Calculated properties

When CGe3Si6Sn2 (C2) is calculated with r²SCAN, the ΔH_mix relative to Si6CGe5 (C2) and Si6CSn5 (C2) is 17.99 meV per atom.